r2SCAN meta-GGA gives ordered Sn0.5Si0.5O2 (Cc, #9) a CBM effective mass of 0.74 m_0.
PBE+D3(BJ) predicts that InGa2BN4 (Cm) has an atomic volume of 10.9 A^3/atom.
DFT (PBE) gives AlGa2InO6 (Cm, #8) a heat of formation of -2.01 eV/atom.
GW (G0W0 from PBE) gives ordered Sn0.5Si0.5C (R3m, #160) a calculated E_gap of 1.52 eV.
HSE06@PBE gives α-Li3N ((0001) plane strained biaxially by -0.5%) a calculated minimum direct band gap of 2.315 eV.
PW91 predicts that InSi (Pm-3m, #221) has a calculated E_gap of 0.00 eV.
DFT-LDA gives Zr2HfC3 (I4/mmm) a density of states within about 0.2 eV of the Fermi energy of 0.145 states/eV per atom.
DFT (PBEsol) gives Fe2MnNi9 (P4/mmm, #123) ((110) plane strained biaxially by +1.5%) a magnetic moment per atom of 1.20 μB/atom.